r2SCAN-D4/SMD//B3LYP-D4 predicts that the aqueous oxidation of the Si-Ge bond of SiH2(GeH3)-GeH3 (a cluster model of SiGe) by H2O2 (2 further explicit waters, etchant at 1 mol/L, multistep oxidation) (remark: this method missed its lab check; the change with temperature is unreliable; ωB97M-V's barriers for Ge and SiGe are far above those from measured etch rates) has a log10 of the Eyring rate per bond in s⁻¹ (80 °C, 1 mol/L of etchant) of -3.5.

PBE0-D3(BJ)/SMD//B3LYP-D4 gives HF2⁻-induced Si–Si cleavage of SiH2(SiH3)-SiH3 in water (cluster model for Si) (1 additional explicit water molecule(s), etchant 1 mol/L, associative pathway) (remark: this method missed its lab check; the change with temperature is unreliable; with so few waters the barrier may be far off) a log10 of the Eyring rate per bond in s⁻¹ (80 °C, 1 mol/L of etchant) of -5.4.

PBE0-D3(BJ)/SMD//B3LYP-D4 gives the aqueous cleavage of the Si-O bond of SiH2(SiH3)-OH (a cluster model of silicon) by OH⁻ (3 further explicit waters, etchant at 1 mol/L, associative path) (remark: this method missed its lab check; the change with temperature is unreliable) a log10 of the Eyring rate per bond in s⁻¹ (80 °C, 1 mol/L of etchant) of 4.7.

LC-ωPBE-D3(BJ)/SMD//B3LYP-D4 gives the aqueous cleavage of the Si-N bond of SiCl(OH)2-NHSiH3 (a cluster model of nitride with leftover Cl) by HF2⁻ with NH4⁺ (associative reaction path, 1 M etchant as a preformed complex, 3 added explicit waters) (remark: this method missed its lab check; the change with temperature is unreliable; ωB97M-V's Si-N barriers are far below those from measured etch rates) a log10 of the Eyring rate per bond in s⁻¹ (80 °C, 1 mol/L of preassociated etchant) of 4.2.

DLPNO-CCSD(T)/CBS//B3LYP-D4 plus ωB97M-V/SMD solvation gives wet-chemical scission of the organosilicate low-k model compound Si(OH)2F–CH3 at its Si–C bond by two molecules of HF in aqueous medium (associative reaction path, 1 M etchant as a preformed complex, 3 added explicit waters) (remark: this method missed its lab check; the change with temperature is unreliable; B3LYP-D4 and ωB97M-V disagree, so the saddle may be misplaced) a log10 of the Eyring rate per bond in s⁻¹ (80 °C, 1 mol/L of preassociated etchant) of -10.1.

PBE0-D3(BJ)/SMD//B3LYP-D4 predicts that Si–N bond cleavage in SiF3-NHSi(CH3)3 (a cluster model of SiCN) by HF in aqueous solution (associative attack at 1 molar etchant, with 3 more water molecules included explicitly) (remark: this method missed its lab check; the change with temperature is unreliable; ωB97M-V's Si-N barriers are far below those from measured etch rates) has a log10 of the Eyring rate per bond in s⁻¹ (80 °C, 1 mol/L of etchant) of 3.6.

ωB97M-V/SMD//B3LYP-D4 predicts that the aqueous oxidation of the Si-Sb bond of SiH2(OH)-SbH2 (a cluster model of antimony-doped silicon) by peracetic acid (multistep oxidation in 1 M etchant with 3 extra explicit solvent waters) (remark: this method missed its lab check; the change with temperature is unreliable) has a log10 of the Eyring rate per bond in s⁻¹ (80 °C, 1 mol/L of etchant) of -1.4.

ωB97M-V/C-PCM//B3LYP-D4 gives Si(CH3)(OH)2–OSiH3 + F⁻(aq) (Si–O cleavage, low-k OSG cluster model) (no explicit water beyond the model, etchant concentration 1 mol·L⁻¹, associative mechanism) (remark: this method missed its lab check; the change with temperature is unreliable; with so few waters the barrier may be far off) a log10 of the Eyring rate per bond in s⁻¹ (80 °C, 1 mol/L of etchant) of 7.3.

r2SCAN-D4/SMD//B3LYP-D4 predicts that the aqueous cleavage of the Si-C bond of Si(OH)-CH2 at a corner of the cage Si4(CH2)6, whose other corners bear H (a cluster model of SiC) by acid hydrolysis with H3O⁺ (3 further explicit waters, etchant at 1 mol/L, dissociative path) (remark: this method missed its lab check; the change with temperature is unreliable; probably too high, as the hydronium must stay beside the bond) has a log10 of the Eyring rate per bond in s⁻¹ (80 °C, 1 mol/L of etchant) of -10.2 and a log10 of the Eyring rate per bond in s⁻¹ (160 °C, 1 mol/L of etchant) of -7.8.

PBE0-D3(BJ)/SMD//B3LYP-D4 gives Ge-O bond breaking by OH⁻(aq) in GeO2 modeled as a Ge(OH)3-OGe(OH)3 cluster (no explicit water beyond the model, etchant concentration 1 mol·L⁻¹, associative mechanism) (remark: this method missed its lab check; the change with temperature is unreliable; with so few waters the barrier may be far off) a log10 of the Eyring rate per bond in s⁻¹ (80 °C, 1 mol/L of etchant) of 8.5.

ωB97M-V/SMD//B3LYP-D4 predicts that the cleavage by aqueous HF2⁻ of the P–O bond in the PSG cluster model PO(OH)2-OPO(OH)2 (associative attack at 1 molar etchant, with 3 more water molecules included explicitly) (remark: this method missed its lab check; the change with temperature is unreliable) has a log10 of the Eyring rate per bond in s⁻¹ (80 °C, 1 mol/L of etchant) of -0.3.

ωB97M-V/C-PCM//B3LYP-D4 gives SiGe etching by aqueous OH⁻ plus N(CH3)4⁺ (cluster Ge(SiH3)2(OH)-SiH3, Ge-Si bond broken) (associative reaction path, 1 M etchant as a preformed complex, 3 added explicit waters) (remark: this method missed its lab check; the change with temperature is unreliable; ωB97M-V's barriers for Ge and SiGe are far above those from measured etch rates) a log10 of the Eyring rate per bond in s⁻¹ (80 °C, 1 mol/L of preassociated etchant) of -0.8.

PBE0-D3(BJ)/SMD//B3LYP-D4 predicts that Sc–O bond scission in Sc(OH)F(H2O)-OSc(OH)2(H2O), a molecular model of Sc2O3, via acidic hydrolysis with H3O⁺ in water (explicit solvation by 3 extra waters, 1 molar etchant, hydrolytic mechanism) (remark: this method missed its lab check; the change with temperature is unreliable; the metal has fewer neighbors than in many solids, so may react far more easily than its film; the metal may hold too few waters; ωB97M-V's barriers on metals are below measured ones; forms with a further bridge, which can be much lower, were left out) has a log10 of the Eyring rate per bond in s⁻¹ (80 °C, 1 mol/L of etchant) of 7.0 and a log10 of the Eyring rate per bond in s⁻¹ (160 °C, 1 mol/L of etchant) of 8.0.

DLPNO-CCSD(T)/CBS//B3LYP-D4 plus ωB97M-V/SMD solvation gives the aqueous cleavage of the Hf-N bond of HfF3-NH2 (a cluster model of the oxidised surface of a nitride of Hf) by water (3 further explicit waters, in pure water, hydrolysis) (remark: this method missed its lab check; the change with temperature is unreliable; the metal has fewer neighbors than in many solids, so may react far more easily than its film; the metal may hold too few waters; ωB97M-V's barriers on metals are below measured ones) a log10 of the Eyring rate per bond in s⁻¹ (80 °C, in pure water) of 6.0 and a log10 of the Eyring rate per bond in s⁻¹ (160 °C, in pure water) of 7.2.

LC-ωPBE-D3(BJ)/SMD//B3LYP-D4 gives the aqueous oxidation of the Si-Si bond of SiH(OH)-SiH2 in the ring SiH(OH)(SiH2)5 (a cluster model of amorphous silicon) by peracetic acid (multistep oxidation in 1 M etchant with 3 extra explicit solvent waters) (remark: this method missed its lab check; the change with temperature is unreliable) a log10 of the Eyring rate per bond in s⁻¹ (80 °C, 1 mol/L of etchant) of -2.7.

PBE0-D3(BJ)/SMD//B3LYP-D4 gives neutral Si–Ge bond hydrolysis in Si(GeH3)(OH)F–GeH3 (SiGe cluster model) in water (neat H₂O, associative path, 3 added explicit H₂O) (remark: this method missed its lab check; the change with temperature is unreliable; ωB97M-V's barriers for Ge and SiGe are far above those from measured etch rates) a log10 of the Eyring rate per bond in s⁻¹ (80 °C, in pure water) of 1.6 and a log10 of the Eyring rate per bond in s⁻¹ (160 °C, in pure water) of 2.0.